Experiment gives SnCdAs2 (I-42d) a formation enthalpy of -60.7 kJ/mol.
Q: What does r2SCAN+rVV10 give for SnCdAs2 (space group Pbam)?
A: The enthalpy of formation is -0.14 eV atom⁻¹.

Task: estimate the r2SCAN+rVV10 result for GaNbGe (space group Fdd2).
Answer: ρ 8.07 g/cc, energy relative to the most stable decomposition products 29 meV atom⁻¹, cohesive energy E_c 4.99 eV atom⁻¹ and Fermi-level density of states 0.30 per eV per atom